crystal; case; functional; remark; surface stress σs parallel to the 7.13 Å side of the cell (+ tensile, − compressive) [N/m]; surface stress in the in-plane direction orthogonal to the 7.13 Å edge of the surface cell (positive values tensile) [N/m]; absolute off-diagonal component of the surface stress tensor, with one axis along the 7.13 Å cell edge [N/m]
freestanding (101)-oriented tetragonal HfO2 (P42/nmc) thin film with a thickness of 5 cation layers; 3 adsorbed H2O per face per 45 Å² surface unit cell, indices based on a 3.6 × 3.6 × 5.2 Å unit cell; r²SCAN+rVV10; "not checked against measurements; it may have no barrier to the lower form; only metastable"; 0.23; 2.47; 0.93